Calculations on missing Al atom near the interface of an Al₂O₃ film on Al₀.₂₅Ga₀.₇₅N(0001) (3.4 Å into the Al₀.₂₅Ga₀.₇₅N from interface 1 (Ga-face (0001) Al₀.₂₅Ga₀.₇₅N against Al₂O₃), site bonded to 4 N) with HSE06 (remark: one site in one model; this method missed its lab check) yield a Franck–Condon (vertical) charge transition level, -1 → -2, above the Al₀.₂₅Ga₀.₇₅N valence band edge of 2.60 eV, a Franck-Condon shift in the final state of the -1 → -2 charge transition of 0.73 eV, a Franck–Condon (vertical) charge transition level, -2 → -1, above the Al₀.₂₅Ga₀.₇₅N valence band edge of 1.26 eV, a Franck-Condon shift in the final state of the -2 → -1 charge transition of 0.62 eV and a ΔQ (-1/-2) of 1.8 amu^½ Å.